Calculated properties

With DFT (PBE), we obtain for ScGaAl2N4 (space group P3m1) a conduction-band effective mass of 0.94 m₀.
Calculations on ScAlN2 (space group P4/mmm, tetragonal) ((100) plane strained biaxially by +1.5%) with DFT (PBE) yield a conduction-band effective mass of 0.25 m₀.
With GLLB-SC, we obtain for GeSi5N8 (space group Pm, monoclinic) a conduction-band effective mass of 0.43 m₀.
With DFT (LDA), we obtain for TlScF4 (space group P4/mmm, tetragonal) a conduction-band effective mass of 0.58 m₀.